Calculated properties

r2SCAN predicts that La$_2$SiSb [Cmcm] has a net magnetization of 0.00 μ_B/atom.
r2SCAN gives ScTi3N4 [Cmmm] a volume of 9.9 Å³ per atom.